Simulation summary

Q: What does rev-vdW-DF2 give for SnSb2S2Te2 (R3m, rhombohedral) (+2.4% biaxial strain parallel to (0001), zero out-of-plane strain)?
A: The mean nearest-neighbor separation is 2.899 Å, the d_min(S–first shell) is 2.769 Å and the d_max from S to its first coordination shell is 3.243 Å.